Within HSE06 on r²SCAN geometries, an O atom (bonded to 2 Ga and 2 Zn; 3.05 Å from the defect) at an O vacancy (charge +2; the missing O was bonded to 1 Ga and 3 Zn; nearest metals Zn at 1.7 Å, Ga at 2.3 Å, Ga at 2.6 Å, Zn at 2.8 Å and Zn at 2.8 Å) in non-crystalline In–Ga–Zn oxide with [In]:[Ga]:[Zn] = 1:3:6 (remark: such values missed their lab check; a learned potential made the glass; includes a lasting rearrangement of the glass; the sign means little, as η is near 1) is found to have a quadrupole coupling C_Q of ¹⁷O of -1.82 MHz.

Within HSE06 + one-dimensional multiphonon theory, Zn at the Ga position (ZnGa) in beta-Ga<sub>2</sub>O<sub>3</sub> (space group C2/m) (Ga site surrounded by 4 O atoms averaging 1.84 Å away, m<sub>tot</sub>(q = 0) = 1 μB, m<sub>tot</sub>(q = -1) = 0 μB, q = -1 not in its ground-state configuration) (remark: the carrier changes its orbital on the way; the host also self-traps holes; from an extrapolated curve; near or past the s-wave limit, so it only shows fast capture; such values missed their lab check badly, and real capture can be far faster) is found to have a direct multiphonon capture cross-section at 300 K (hole capture at charge -1) of 1.5e-13 cm², a direct multiphonon capture cross-section at 150 K (hole capture at charge -1) of 3.3e-13 cm², a direct multiphonon capture cross-section at 450 K (hole capture at charge -1) of 8.8e-14 cm², a direct multiphonon capture coefficient at 300 K (hole capture at charge -1) of 8.9e-07 cm³/s and an activation energy of the capture cross-section near 300 K (hole capture at charge -1) of -0.03 eV.